α-cristobalite SiO2(101) with 4.9 single silanols per nm², band of the Si-O stretch of O bonded to Hf and Si (mixed with the symmetric N-C stretch of CH3 bonded to N; the lower in wavenumber of 2 such; one mode per cell) at the reacting site after the step Hf-O-H* + SiH(NMe2)3 → Hf-O-SiH(NMe2)2* + HNMe2 (earlier: HfCl4 binds at O-H and loses Cl as HCl, then H2O replaces the grafted group's Cl with OH, releasing HCl (three times)), 1.6 nm² cell / PBEsol (remark: not checked against measurements; the product may have lower forms) / IR intensity per cell with the field normal to the surface: 140 km/mol